{"compound": "BaCaCrF7", "space_group": "P21/c", "method": "Boltzmann equation in the hybrid HSE06", "HSE06 BTE fraction of phonon thermal conductivity arising from intermode tunneling at 300 K [%]": 48.00, "mode-averaged relative phonon linewidth ⟨Γ/ω⟩ (HSE06 + BTE, 300 K) [%]": 5.20}
{"compound": "GeOSr3", "space_group": "Pnma, #62", "method": "HSE06", "theoretical bandgap [eV]": 0.76}
{"compound": "AuCuSiTe4Zn", "space_group": "I-4, #82", "method": "r2SCAN", "λ (r2SCAN, 0.1 holes/atom)": 0.33, "r2SCAN logarithmically averaged phonon energy ħω_log at a doping of 0.1 holes per atom [meV]": 7.8, "anisotropic Tc at a doping of 0.1 holes per atom (r2SCAN) [K]": 0.0, "SC transition temperature (r2SCAN, hole-doped, 0.1 h⁺/atom) [K]": 0.0}
{"compound": "Mn2RbSe4", "space_group": "P2/m, #10", "system": "double counting: following, bands: r2scan, kelvin: 600", "method": "r²SCAN+DMFT at 600 K", "sensitivity of the electrical resistivity to a factor-of-ten decrease in the assumed scattering rate [%]": 10, "DMFT power factor in the paramagnetic state at 600 K [μW/(cm K²)]": 1.6, "electronic thermal conductivity κe in the paramagnetic state at 600 K from DMFT [W/mK]": 2.1}
{"compound": "AuSiTh(11-22) surface", "space_group": "P-6m2, #187", "method": "r2SCAN", "surface energy per unit area [J m-2]": 1.37}
{"compound": "Cs2Ge3In6Te14", "space_group": "P-3m1, #164", "method": "MPB, on r²SCAN with the gap of HSE06", "minimum pitch between two waveguides at 1550 nm [nm]": 1392}
{"compound": "LiLaNdSbO6", "space_group": "P-1", "system": "(101) surface", "method": "r2SCAN", "surface energy per unit area [J m-2]": 1.12}
{"compound": "BeCdSi2As4", "space_group": "I-4", "method": "strained cells' levels (r²SCAN, without spin-orbit coupling)", "deformation potential constant for holes [eV]": 2.4}
{"compound": "cubic yttrium sesquioxide", "space_group": "Ia-3, #206", "method": "r2SCAN", "bulk modulus B0 [GPa]": 149, "lab value": "bulk modulus 145 GPa"}
{"compound": "NaGaTeO5", "space_group": "C2/c", "method": "r²SCANh", "remark": "without LO-TO splitting", "highest optical phonon frequency at Γ [cm⁻¹]": 872}
{"compound": "CuLi2Sn(111) surface", "space_group": "F-43m, #216", "method": "r2SCAN", "surface energy per unit area [J m-2]": 0.66}
{"compound": "Cd2MgTe3", "space_group": "Cc, #9", "method": "HSEsol", "theoretical bandgap [eV]": 2.07}
{"compound": "orthorhombic calcium hafnium oxide", "system": "carriers: electrons, per-atom: 0.05", "method": "r2SCAN", "r2SCAN superconducting Tc for n-type doping of 0.05 electrons/atom [K]": 3.7, "anisotropic Tc at a doping of 0.05 electrons per atom (r2SCAN) [K]": 4.1, "r2SCAN electron-phonon coupling constant λ at a doping of 0.05 electrons per atom": 0.55, "ω_log (r2SCAN, electron doping of 0.05 e/atom) [meV]": 21.4}
{"compound": "Heusler Au2HfIn(111) surface", "method": "PBEsol", "surface energy per unit area [J m-2]": 1.09}
{"compound": "P4Sr3", "space_group": "Fdd2, #43", "method": "Boltzmann equation in r²SCAN+rVV10", "off-diagonal share of the lattice thermal conductivity at 300 K from r2SCAN Boltzmann transport [%]": 5.55, "lattice thermal conductivity anisotropy ratio κ_max/κ_min at 300 K (BTE, r2SCAN)": 1.30, "300 K lattice thermal conductivity (LTC) in the lowest-κ direction from r2SCAN Boltzmann transport calculations [W/mK]": 2.32, "mean relative phonon linewidth at 300 K (BTE, r2SCAN) [%]": 2.19, "average lattice thermal conductivity at 300 K from the Boltzmann transport equation with r2SCAN [W/mK]": 2.70}
{"compound": "OSb3Sr3Ta", "space_group": "Pnma, #62", "method": "r²SCAN+rVV10", "average volume per atom [Å^3/atom]": 32.2}